compound, space group, system, method, remark, result
rhombohedral perovskite LaAlO3, -, "point defect Ga_Al, atoms exchanged with reservoirs of the pure elements", r²SCAN with HSE06 band edges, not checked against measurements, formation energy with Fermi level in mid gap 3.37 eV; most stable charge with Fermi level in mid gap 0.00 e
ordered InAs0.25P0.75, "P-43m, No. 215", "point defect Fe_i, ordered alloy, chemical potentials referenced to the elemental phases", r²SCAN+rVV10 with HSE06 band edges, a lower state may be missing; not checked against measurements, formation energy with Fermi level in mid gap 1.80 eV; most stable charge with Fermi level in mid gap 1 e
ordered Sc0.125Al0.875N, "Cm, No. 8", "point defect Pt_Sc, ordered alloy, chemical potentials referenced to the elemental phases", r²SCAN with HSE06 band edges, not checked against measurements, formation energy with Fermi level in mid gap 7.61 eV; most stable charge with Fermi level in mid gap 0.00 e
zeta-Nb2O5, -, "point defect K_i, atoms exchanged with reservoirs of the pure elements", HSE06, a lower state may be missing; not checked against measurements, formation energy with Fermi level in mid gap -0.19 eV; most stable charge with Fermi level in mid gap 1 e; formation energy with Fermi level at valence band top (charge +1) -2.23 eV
tetragonal PbTiO3, P4mm, "interstitial Ar, with the pure elements as reservoirs", HSE06, a lower state may be missing; the guest may have taken a host atom's site; not checked against measurements, formation energy with Fermi level in mid gap 5.56 eV; most stable charge with Fermi level in mid gap 0.00 e; formation energy with Fermi level at valence band top (charge 0) 5.56 eV
Al2SbAs, P-4m2, "Bi on Al's site, an ordered alloy, with the pure elements as reservoirs", HSE06, not checked against measurements, formation energy with Fermi level in mid gap 2.11 eV; most stable charge with Fermi level in mid gap 0.00 e; formation energy with Fermi level at valence band top (charge +2) 1.38 eV; formation energy with Fermi level at valence band top (charge +1) 1.53 eV; formation energy with Fermi level at valence band top (charge 0) 2.11 eV
cubic perovskite SrTiO3, -, "point defect Nb_Sr, atoms exchanged with reservoirs of the pure elements", HSE06, a hybrid suits this metal reservoir poorly; not checked against measurements, formation energy with Fermi level in mid gap -0.11 eV; most stable charge with Fermi level in mid gap 3 e; formation energy with Fermi level at valence band top (charge +3) -5.10 eV; formation energy with Fermi level at valence band top (charge +2) -2.34 eV; formation energy with Fermi level at valence band top (charge +1) 0.97 eV
cubic La2O3, "Ia-3, No. 206", "point defect Ag_La, Wyckoff position 24d, 6 O neighbors, mean distance 2.45 Å, chemical potentials referenced to the elemental phases (Δμ_i = 0)", rev-vdW-DF2 with HSE06 band edges, not checked against measurements, formation energy with Fermi level in mid gap 8.37 eV; most stable charge with Fermi level in mid gap -2 e
zincblende ZnS, "F-43m, No. 216", "point defect Li_Zn, atoms exchanged with reservoirs of the pure elements", rev-vdW-DF2 with HSE06 band edges, not checked against measurements, formation energy with Fermi level in mid gap -0.53 eV; most stable charge with Fermi level in mid gap -1 e
ordered Mg0.5Zn0.5Se, "P-4m2, No. 115", "point defect Sb_Mg, ordered alloy, chemical potentials referenced to the elemental phases", rev-vdW-DF2 with HSE06 band edges, not checked against measurements, formation energy with Fermi level in mid gap 3.40 eV; most stable charge with Fermi level in mid gap 1 e
ordered Ga0.875Al0.125As, "F-43m, No. 216", "point defect P_Al, ordered alloy, chemical potentials referenced to the elemental phases", HSE06, not checked against measurements, formation energy with Fermi level in mid gap 3.07 eV; most stable charge with Fermi level in mid gap 1 e; formation energy with Fermi level at valence band top (charge +2) 1.59 eV; formation energy with Fermi level at valence band top (charge +1) 2.33 eV; formation energy with Fermi level at valence band top (charge 0) 3.39 eV
alpha-MoTe2, -, "point defect F_Te, atoms exchanged with reservoirs of the pure elements", rev-vdW-DF2 with HSE06 band edges, not checked against measurements, formation energy with Fermi level in mid gap -1.08 eV; most stable charge with Fermi level in mid gap 1 e
ordered In0.25Al0.75P, "P-43m, No. 215", "point defect Pd_i, ordered alloy, chemical potentials referenced to the elemental phases", r²SCAN with HSE06 band edges, a lower state may be missing; not checked against measurements, formation energy with Fermi level in mid gap 0.71 eV; most stable charge with Fermi level in mid gap 0.00 e
zincblende CdS, "F-43m, No. 216", "point defect Rh_Cd, atoms exchanged with reservoirs of the pure elements", HSE06, a hybrid suits this metal reservoir poorly; not checked against measurements, formation energy with Fermi level in mid gap 1.75 eV; most stable charge with Fermi level in mid gap 0.00 e; formation energy with Fermi level at valence band top (charge +2) 1.19 eV; formation energy with Fermi level at valence band top (charge +1) 1.29 eV; formation energy with Fermi level at valence band top (charge 0) 1.75 eV
luzonite Ga0.75Al0.25As, -, "point defect Fe_Al, ordered alloy, chemical potentials referenced to the elemental phases", HSE06, a hybrid suits this metal reservoir poorly; not checked against measurements, formation energy with Fermi level in mid gap 1.28 eV; most stable charge with Fermi level in mid gap -1 e; formation energy with Fermi level at valence band top (charge 0) 1.63 eV; formation energy with Fermi level at valence band top (charge -1) 2.11 eV
zinc-blende CdTe, F-43m, "Ge on Cd's site, with the pure elements as reservoirs", r²SCAN+rVV10 with HSE06 band edges, not checked against measurements, formation energy with Fermi level in mid gap 1.86 eV; most stable charge with Fermi level in mid gap 0.00 e
stibnite Sb2S3, Pnma, "interstitial Ag, with the pure elements as reservoirs", HSE06, a lower state may be missing; not checked against measurements, formation energy with Fermi level in mid gap 0.56 eV; most stable charge with Fermi level in mid gap 1 e; formation energy with Fermi level at valence band top (charge +3) -1.06 eV; formation energy with Fermi level at valence band top (charge +1) -0.36 eV; formation energy with Fermi level at valence band top (charge -1) 2.44 eV
Bi3SbTe6, "R-3m, No. 166", "point defect C_Te, ordered alloy, Wyckoff 6c, site coordination 3 Bi, d_avg = 3.07 Å, all Δμ = 0 vs. the pure elements", rev-vdW-DF2 with HSE06 band edges, a lower state may be missing; not checked against measurements, formation energy with Fermi level in mid gap 4.57 eV; most stable charge with Fermi level in mid gap -2 e
ordered In0.125Al0.875N, "Cm, No. 8", "point defect Li_Al, ordered-alloy cell, site 2a, N coordination number 4, mean distance to these N atoms 1.91 Å, with elemental reference states as the atomic chemical potentials", r²SCAN with HSE06 band edges, a lower state may be missing; not checked against measurements, formation energy with Fermi level in mid gap 4.30 eV; most stable charge with Fermi level in mid gap -2 e
ordered GeSe0.75S0.25, "P-1, No. 2", "point defect Ti_i, ordered alloy, chemical potentials referenced to the elemental phases", HSE06, a lower state may be missing; a hybrid suits this metal reservoir poorly; not checked against measurements, formation energy with Fermi level in mid gap 0.02 eV; most stable charge with Fermi level in mid gap 2 e; formation energy with Fermi level at valence band top (charge +3) -1.96 eV; formation energy with Fermi level at valence band top (charge +2) -1.44 eV; formation energy with Fermi level at valence band top (charge +1) -0.51 eV; formation energy with Fermi level at valence band top (charge 0) 0.45 eV
zinc-blende GaP, F-43m, "Ce on Ga's site, with the pure elements as reservoirs", HSE06, a hybrid suits this metal reservoir poorly; not checked against measurements, formation energy with Fermi level in mid gap -0.12 eV; most stable charge with Fermi level in mid gap 0.00 e; formation energy with Fermi level at valence band top (charge +1) -0.41 eV; formation energy with Fermi level at valence band top (charge 0) -0.12 eV
MgZn7Se8, F-43m, "C on Se's site, an ordered alloy, on the 16e site with 3 Zn + 1 Mg neighbours at a mean 2.47 Å, with the pure elements as reservoirs", rev-vdW-DF2 with HSE06 band edges, not checked against measurements, formation energy with Fermi level in mid gap 5.06 eV; most stable charge with Fermi level in mid gap -1 e
2H-MoSe2, -, "point defect Ba_Mo, atoms exchanged with reservoirs of the pure elements", rev-vdW-DF2 with HSE06 band edges, not checked against measurements, formation energy with Fermi level in mid gap 4.45 eV; most stable charge with Fermi level in mid gap -1 e
MgAl2O4 spinel, -, "point defect Ba_Al, atoms exchanged with reservoirs of the pure elements", HSE06, a lower state may be missing; not checked against measurements, formation energy with Fermi level in mid gap 7.09 eV; most stable charge with Fermi level in mid gap -1 e; formation energy with Fermi level at valence band top (charge +2) 7.72 eV; formation energy with Fermi level at valence band top (charge +1) 8.03 eV; formation energy with Fermi level at valence band top (charge 0) 9.10 eV; formation energy with Fermi level at valence band top (charge -1) 10.69 eV
orthorhombic PbZrO3, -, "point defect Re_Pb, site 4h, CN = 8 (O), ⟨d⟩ = 2.73 Å, elemental chemical-potential references", r²SCAN with HSE06 band edges, not checked against measurements, formation energy with Fermi level in mid gap 2.29 eV; most stable charge with Fermi level in mid gap 3 e
ordered AlSb0.125As0.875, "F-43m, No. 216", "point defect Ca_Al, ordered alloy, 16e site, CN = 4 (As), mean bond 2.48 Å, μ_i set to the pure elemental phases", rev-vdW-DF2 with HSE06 band edges, not checked against measurements, formation energy with Fermi level in mid gap 0.35 eV; most stable charge with Fermi level in mid gap -1 e
ordered In0.75Al0.25As, "P-43m, No. 215", "point defect Er_Al, ordered alloy, chemical potentials referenced to the elemental phases", rev-vdW-DF2 with HSE06 band edges, the guest's 4f shell is frozen; not checked against measurements, formation energy with Fermi level in mid gap -0.28 eV; most stable charge with Fermi level in mid gap 0.00 e
ordered Mg0.5Zn0.5O, "Pmc21, No. 26", "point defect P_O, ordered alloy, lattice site 2a, coordination shell Mg ×2, Zn ×2 at avg. 1.98 Å, μ_i = μ_i(pure element)", r²SCAN with HSE06 band edges, not checked against measurements, formation energy with Fermi level in mid gap 6.23 eV; most stable charge with Fermi level in mid gap 0.00 e
ordered ZnSe0.25S0.75, "P-43m, No. 215", "point defect Sn_Zn, ordered alloy, chemical potentials referenced to the elemental phases", r²SCAN with HSE06 band edges, not checked against measurements, formation energy with Fermi level in mid gap 2.42 eV; most stable charge with Fermi level in mid gap 1 e
zincblende GaSb, "F-43m, No. 216", "point defect Sr_Ga, atoms exchanged with reservoirs of the pure elements", HSE06, an unsure finite-size correction; not checked against measurements, formation energy with Fermi level in mid gap 0.97 eV; most stable charge with Fermi level in mid gap -1 e; formation energy with Fermi level at valence band top (charge 0) 1.28 eV; formation energy with Fermi level at valence band top (charge -1) 1.41 eV
cubic BAs, -, "point defect Ag_B, atoms exchanged with reservoirs of the pure elements", HSE06, not checked against measurements, formation energy with Fermi level in mid gap 4.29 eV; most stable charge with Fermi level in mid gap -1 e; formation energy with Fermi level at valence band top (charge +1) 4.03 eV; formation energy with Fermi level at valence band top (charge 0) 4.38 eV; formation energy with Fermi level at valence band top (charge -1) 5.21 eV; formation energy with Fermi level at valence band top (charge -2) 6.64 eV
YAl3N4 (yttrium aluminum nitride), "Cm, No. 8", "point defect Ag_Y, ordered alloy, chemical potentials referenced to the elemental phases", rev-vdW-DF2 with HSE06 band edges, not checked against measurements, formation energy with Fermi level in mid gap 5.62 eV; most stable charge with Fermi level in mid gap -1 e